Computed values

When the barium strontium calcium oxide Ba<sub>4</sub>SrCaO<sub>6</sub> in C2/m is calculated with TPSS (remark: doubtful: it includes the strain energy of another functional's geometry), the energy of mixing from Ba2SrO3 and Ba2CaO3 in the Immm structure is 2.570 meV/atom.